Calculated properties

RPBE on rescaled r2SCAN geometries gives a free-standing 1.82 nm thick (110) film of WSi2 [I4/mmm] (8 atomic layers, 300 K, current along [1-10]) (remark: not checked against measurements) a ballistic conductance per unit width at E − EF = -0.2 eV of 8.70 G₀/nm, a ballistic conductance per unit width at E − EF = -0.1 eV of 8.27 G₀/nm, a ballistic conductance per unit width at E − EF = +0.1 eV of 9.01 G₀/nm and a ballistic conductance per unit width at E − EF = +0.2 eV of 8.49 G₀/nm.
PBEsol on r2SCAN geometries gives an excess Co atom dissolved in porous OSG (SiCOH) at two methyl groups per three Si (q = +1, midgap Fermi level, mean over the most stable site in each supercell) (remark: not checked against measurements; the glass is a bond-switching model) a solution energy relative to bulk Co of 3.68 eV and a solution energy relative to a free Co atom of -2.14 eV.
ωB97M-V//ωB97X-D3(BJ) predicts that the WO(OH)⁻ + OH dissociation channel of gas-phase WO(OH)₂⁻ (remark: not checked against measurements; a ground state's spin is unsure) has a ΔE of dissociation at 0 K of 4.66 eV.
r2SCAN+rVV10 gives the etch step (*N)2(*NH)SiF + CHF3(g) → (*N)2SiF2 + *NH(CHF2) (CHF3 breaking the Si-N back bond (to *NH)) on β-phase Si₃N₄(0001) with mixed surface termination, 6.0 NH₂ plus 6.0 NH per nm² (lateral cell area of 1.50 nm²) (remark: not checked against measurements; other bonds change too) a minimum ΔE_rxn over the sites sampled (separated reactants → product) of 2.06 eV.
r2SCAN gives an In atom (bonded to 5 O at 2.09 to 2.22 Å) in amorphous InGaZnO₄ with a low mass density of 5.24 g cm⁻³ (quenched structure 4, no defects) (remark: such values missed their lab check, which had only other elements; a learned potential made the glass) a ¹¹⁵In nuclear quadrupole coupling constant (C_Q) of 224 MHz and an electric-field-gradient (EFG) asymmetry η of 0.56.
r2SCAN + T-matrix and Boltzmann transport gives Ba on Ga's site in wurtzite GaN [P63mc] (charge -1, no free-carrier scattering, 1e20 defects/cm³, averaged over directions) (remark: this method missed its lab check on dopants that give free carriers) a lattice thermal conductivity κL at room temperature in the mass-only approximation for defect scattering of 146 W m-1 K-1.
optB88-vdW//rev-vdW-DF2 predicts that the reaction Co(CO)4* → Co(CO)3* + CO* on Co(0001) (remark: the same calculation in rev-vdW-DF2 missed its lab check; it probably has a faster way to split; further bonds break past the saddle) has a transition-state energy referenced to the vapor-phase reactant of -3.16 eV.
ωB97X-D3(BJ) gives the transition state of the gas-phase protolysis Ir(MeCp)(cod) + HCOOH → Ir(HCOO)(cod) + MeCpH (singlet path; MeCpH: 1-methylcyclopentadiene, cod: 1,5-cyclooctadiene) a length of the Ir-C bond being cleaved of 2.29 Å, a Mayer bond index of the breaking Ir···C bond of 0.80, a length of the H-O bond being cleaved of 1.23 Å, a Mayer bond index of the breaking H···O bond of 0.45, a bond-forming Ir···O distance of 2.13 Å and a Mayer bond order between the bond-forming Ir and O atoms of 0.33.
transition-state theory with Eckart tunneling on r2SCAN-D4//ωB97X-D3(BJ) predicts that the gas-phase reaction CoCp(CO) + C6H5OH → CoH(OC6H5)Cp(CO) (second reactant: a molecular model of a phenolic hydroxyl; surface modeled: an oxidised carbon mask, or a resist) (remark: not checked against measurements; needs a change of spin, so may be far slower) has a log10 k (k in cm³ molecule⁻¹ s⁻¹, 100 °C, singlet path, high-pressure limit) of -21.0, a log10 k (k in cm³ molecule⁻¹ s⁻¹, 200 °C, singlet path, high-pressure limit) of -20.1, a log10 k (k in cm³ molecule⁻¹ s⁻¹, 300 °C, singlet path, high-pressure limit) of -19.5 and a log10 k (k in cm³ molecule⁻¹ s⁻¹, 400 °C, singlet path, high-pressure limit) of -19.0.
r2SCAN gives an O atom (bonded to 1 In, 1 Ga and 1 Zn; 3.14 Å from the defect) at an O vacancy (charge +2; the missing O was bonded to 1 In, 1 Ga and 2 Zn; nearest metals Zn at 2.1 Å, In at 2.5 Å, Ga at 2.6 Å, Zn at 2.7 Å and Zn at 3.5 Å) in amorphous In-Ga-Zn-O (In:Ga:Zn = 4:2:3) (remark: not checked against measurements; a learned potential made the glass; includes a lasting rearrangement of the glass; without the cell's charged background, about 0.2 eV higher per unit of positive charge; with the core hole its sign may differ) an initial-state contribution to the O 1s binding energy shift from the average over O atoms in the defect-free film of 0.49 eV and an initial-state ΔBE(O 1s) vs. the same atom without the defect of 0.22 eV.
PBEsol gives the (221) twin boundary in monoclinic HfO₂ (remark: from thin grains and few k-points, so it can be tenths of an eV off; the two grains' band edges are offset, which narrows the gap) a highest occupied state energy referenced to the bulk valence-band maximum of -0.03 eV and an E_LUL − E_CBM,bulk of 0.02 eV.
transition-state theory on r2SCAN+rVV10 gives (cyclopentadienyl)tris(dimethylamido)hafnium adsorbed on a full inhibitor layer of ethanol (bound by EtOH → C2H5O* + ½ H2; 6.7 per nm²) on bare W(110) (1.48 nm² cell) (remark: not checked against measurements; with estimated vibrations) an Arrhenius E_des for intact molecular desorption at 250 °C of 0.65 eV, a log10(A_des / s⁻¹) for molecular desorption at 250 °C of 19.1, a log10 of the molecular desorption rate constant in s⁻¹ at 150 °C of 11.3 and a log10 of the molecular desorption rate constant in s⁻¹ at 250 °C of 12.8.
non-spin-polarized r2SCAN+rVV10//rev-vdW-DF2 in VASP gives the surface reaction SiBrI₃(a) → SiBrI₂(a) + I(a) over HfSi(210) (remark: the same calculation in rev-vdW-DF2 missed its lab check; these minima needn't be the lowest) a forward Eb with the local minimum just ahead of the TS on the path as initial state of 0.062 eV and a reverse barrier from the local minimum just after the transition state of 0.041 eV.
LDA predicts that the polar o-phase of ZrO₂ (Pca2_1) with Si substituting 6.25% of the cations and 3.12% of the O sites left vacant without charge compensation (fully relaxed (zero stress), one Zr₃₀Si₂O₆₂ SQS realization, single ferroelectric domain, Voigt axes 1 ∥ long lattice vector and 3 ∥ P counted from fluorite) (remark: not checked against measurements) has a stiffness tensor element c44 of 77 GPa, a stiffness tensor element c55 of 61 GPa and a stiffness tensor element c66 of 98 GPa.
HSE06-D3//r2SCAN+rVV10 gives SiH₃(NiPr₂) adsorbed at the bare (1̄11) face of monoclinic ZrO₂ (non-dissociative adsorption, θ = 0.75 nm⁻²) (remark: not checked against measurements) an adsorption energy (negative if bound) of -1.58 eV.
transition-state theory on ωB97M-V//PBE0-D3(BJ) predicts that the gas-phase reaction Ir(EtCp)(C2H4)2 + NH3 → Ir(NH2)(C2H4)2 + EtCpH (remark: not checked against measurements; the saddle lies below the separated products; the barrier from the reactants' complex may be much higher) has a log10 of the reaction frequency per molecule (s⁻¹) in 100 Pa of co-reactant at 200 °C of -17.6, a log10 of the reaction frequency per molecule (s⁻¹) in 100 Pa of co-reactant at 300 °C of -14.3 and a log10 of the reaction frequency per molecule (s⁻¹) in 100 Pa of co-reactant at 400 °C of -11.9.